[r2SCAN meta-GGA] Au diffusion along the Σ5(310)[001] STGB in fcc Cu (remark: this method missed its lab check): energy of substitutional Au relative to the lowest-energy Au configuration there = 0.00 eV, relative energy of the substitutional Au–vacancy pair on Cu sites, referenced to the most stable Au state there = 0.65 eV, interstitial or interstitialcy Au defect energy, with the most stable Au state there as zero = 0.28 eV